{"compound": "CmHSe", "space_group": "P-6m2", "method": "DFT (r2SCAN)", "formation energy [eV/atom]": -1.6}
{"compound": "Cs2TlUBr6", "space_group": "Pmmn", "method": "r2SCAN+U", "formation energy [eV/atom]": -1.7}
{"compound": "RbFeInF6", "space_group": "C2", "method": "r2SCAN+U", "formation energy [eV/atom]": -2.8}
{"compound": "YZrPt", "space_group": "Pnma", "method": "DFT (r2SCAN)", "formation energy [eV/atom]": -1.0}
{"compound": "TlSrSmBr6", "space_group": "P-31c", "method": "r2SCAN+rVV10", "formation energy [eV/atom]": -1.9}
{"compound": "Cs2UI5Br", "space_group": "Cm", "method": "r2SCAN+U", "formation energy [eV/atom]": -1.6}
{"compound": "GaSI", "space_group": "Pca21", "method": "r2SCAN+rVV10", "formation energy [eV/atom]": -0.7}
{"compound": "Cs2LiEuBr6", "space_group": "Fm-3m", "method": "r2SCAN+rVV10", "formation energy [eV/atom]": -2.0}
{"compound": "LaY2Te3", "space_group": "Immm", "method": "r2SCAN+rVV10", "formation energy [eV/atom]": -1.6}
{"compound": "Y3ZrAg2", "space_group": "P4/mmm", "method": "DFT (r2SCAN)", "formation energy [eV/atom]": -0.2}
{"compound": "Zr6Zn23B", "space_group": "Fm-3m", "method": "DFT (r2SCAN)", "formation energy [eV/atom]": -0.4}
{"compound": "C6H2Cl3OTl", "space_group": "C2/c", "method": "r2SCAN+rVV10", "formation energy [eV/atom]": -0.2}
{"compound": "HgMnBr5", "space_group": "P-1", "method": "r2SCAN+U+rVV10", "formation energy [eV/atom]": -0.7}
{"compound": "SrPtGa2Ge", "space_group": "Imm2", "method": "DFT (r2SCAN)", "formation energy [eV/atom]": -0.6}
{"compound": "Ba(OH)2·H2O", "space_group": "Pmc2_1", "method": "r2SCAN+rVV10", "formation energy [eV/atom]": -1.7, "expt.": "Ba(OH)2(H2O) (phase not stated): formation enthalpy = -299 kcal/mol (298 K)"}
{"compound": "La2CoPt3Si4", "space_group": "P-4m2", "method": "DFT (r2SCAN)", "formation energy [eV/atom]": -1.1}